{"compound": "Au2 Ge4 Hf1 Zr1", "space_group": "#99", "system": "neutral Va_Zr, supercell of 32 atoms", "method": "HSE06", "D(E) averaged from about 0.4 eV below to about 0.4 eV above E_F [states/eV per atom]": 0.354}
{"compound": "Si6 Ta1 Ti2", "space_group": "#21", "method": "HISS", "D(E) averaged from about 0.4 eV below to about 0.4 eV above E_F [states/eV per atom]": 0.228}
{"compound": "Ag1 Al3 Ba2 Zn4", "space_group": "#115", "system": "Pb_Ag, 1 in every 4 substituted", "method": "PBEsol", "D(E) averaged from about 0.4 eV below to about 0.4 eV above E_F [states/eV per atom]": 0.535}
{"compound": "CaZn11", "space_group": "I41/amd", "system": "Ga substituting for Zn (site 3 of 3), 1 in 22", "method": "HSE06", "D(E) averaged from about 0.4 eV below to about 0.4 eV above E_F [states/eV per atom]": 0.185}
{"compound": "Ba3In5", "space_group": "P63/mmc", "system": "neutral Ba vacancy (14-fold site), 32-atom cell", "method": "TM", "D(E) averaged from about 0.4 eV below to about 0.4 eV above E_F [states/eV per atom]": 0.586}
{"compound": "TiCo2NiSi5", "space_group": "P3m1", "system": "neutral Ni vacancy, 36-atom cell", "method": "HSE06", "D(E) averaged from about 0.4 eV below to about 0.4 eV above E_F [states/eV per atom]": 0.282}
{"compound": "C2 Hf8 N3", "space_group": "#12", "method": "r2SCAN+SOC", "D(E) averaged from about 0.4 eV below to about 0.4 eV above E_F [states/eV per atom]": 0.403}
{"compound": "Ca3 Sr1 Zn8", "space_group": "#156", "system": "neutral Sr_Ca (next to 3 Ca, 1 Sr and 12 Zn), supercell of 36 atoms", "method": "PBEsol", "D(E) averaged from about 0.4 eV below to about 0.4 eV above E_F [states/eV per atom]": 0.477}
{"compound": "Au2 Ga2 Sn1", "space_group": "#194", "method": "r2SCAN+SOC", "D(E) averaged from about 0.4 eV below to about 0.4 eV above E_F [states/eV per atom]": 0.292}
{"compound": "Ga2 La3 Rh18 Si10", "space_group": "#5", "system": "middle pair", "method": "rev-vdW-DF2", "D(E) averaged from about 0.4 eV below to about 0.4 eV above E_F [states/eV per atom]": 0.389}
{"compound": "Al2 C2 Cr1 Zr3", "space_group": "#156", "system": "neutral Va_Zr (site 2 of 3), supercell of 32 atoms", "method": "PBEsol", "D(E) averaged from about 0.4 eV below to about 0.4 eV above E_F [states/eV per atom]": 0.562, "spin polarization near the Fermi level [%]": 8.71, "total spin moment m_s of the cell [μ_B]": 3.857, "maximum atom-resolved spin moment [μ_B]": 1.577}
{"compound": "Zr2WGe2", "space_group": "P4/mbm", "system": "Ta substituting for Zr, 1 in 12", "method": "mBEEF", "D(E) averaged from about 0.4 eV below to about 0.4 eV above E_F [states/eV per atom]": 0.371}
{"compound": "Mg2 Rh1 Zr1", "space_group": "#216", "system": "Cd_Mg (next to 4 Mg and 4 Zr), 1 in every 16 substituted", "method": "r2SCAN+SOC", "D(E) averaged from about 0.4 eV below to about 0.4 eV above E_F [states/eV per atom]": 0.790}
{"compound": "Co1 Cu7", "space_group": "#139", "system": "neutral Va_Cu (site 3 of 3), supercell of 32 atoms", "method": "r2SCAN", "D(E) averaged from about 0.4 eV below to about 0.4 eV above E_F [states/eV per atom]": 0.359, "total spin moment m_s of the cell [μ_B]": 0.000, "maximum atom-resolved spin moment [μ_B]": 1.911}
{"compound": "Ga2 Sc5 Sn1", "space_group": "#69", "system": "Zn_Sn, 1 in every 4 substituted", "method": "r2SCAN", "D(E) averaged from about 0.4 eV below to about 0.4 eV above E_F [states/eV per atom]": 0.977}
{"compound": "In3 Ir1", "space_group": "#136", "system": "Ge_In (8-fold site), 1 in every 24 substituted", "method": "HSE06", "D(E) averaged from about 0.4 eV below to about 0.4 eV above E_F [states/eV per atom]": 0.234}
{"compound": "MnRe5Cd2Ge4", "space_group": "Cmmm", "method": "optB86b-vdW", "remark": "not the ground state", "D(E) averaged from about 0.4 eV below to about 0.4 eV above E_F [states/eV per atom]": 0.650, "spin polarization near the Fermi level [%]": -11.49, "maximum atom-resolved spin moment [μ_B]": 2.990}
{"compound": "Pt3 Se10 Zr2", "space_group": "#164", "system": "neutral Se_Pt (site 2 of 2), supercell of 45 atoms", "method": "MVS", "D(E) averaged from about 0.4 eV below to about 0.4 eV above E_F [states/eV per atom]": 0.120}
{"compound": "Sc10Ga3As3", "space_group": "P-62m", "system": "Ti substituting for Sc (next to 3 As, 3 Ga and 2 Sc), 5% Ti", "method": "r2SCAN", "remark": "doubtful: the average over energy may be far from the value at the Fermi level itself, and can even change the other way", "D(E) averaged from about 0.4 eV below to about 0.4 eV above E_F [states/eV per atom]": 0.675}
{"compound": "N1 O2 Ti6", "space_group": "#162", "system": "neutral Oᵢ, supercell of 27 atoms", "method": "BLYP", "D(E) averaged from about 0.4 eV below to about 0.4 eV above E_F [states/eV per atom]": 0.644}
{"compound": "C1 Ge5 Sn2", "space_group": "#6", "method": "PBEsol", "D(E) averaged from about 0.4 eV below to about 0.4 eV above E_F [states/eV per atom]": 0.188}
{"compound": "Au6Si", "space_group": "P4/mmm", "system": "neutral Si vacancy, 28-atom cell", "method": "PBEsol", "D(E) averaged from about 0.4 eV below to about 0.4 eV above E_F [states/eV per atom]": 0.308}
{"compound": "ZrCuAl", "space_group": "P-6m2", "system": "(11-20) surface, 4.2 Å film", "method": "PBEsol", "D(E) averaged from about 0.4 eV below to about 0.4 eV above E_F [states/eV per atom]": 1.106}
{"compound": "Mo1 Se3 Te1 Ti1", "space_group": "#156", "method": "r2SCAN+D3(BJ)", "D(E) averaged from about 0.4 eV below to about 0.4 eV above E_F [states/eV per atom]": 0.353}